First-principles data

[DD-PBE0 on HSE06 geometries] AlN, Cr_Al center, charge -2, spin 5/2, about C3v symmetry, nucleus: N with 3 Al at 1.82 Å and 1 Cr at 2.13 Å, 2.13 Å from the atom with the most spin: a_iso(¹⁴N) = -1.43 MHz, ¹⁴N anisotropic hyperfine constant b (A∥ = a + 2b) = -0.26 MHz, ¹⁴N nuclear quadrupole coupling constant = 0.07 MHz, integrated spin magnetization in the atom's Voronoi volume = 0.066 electrons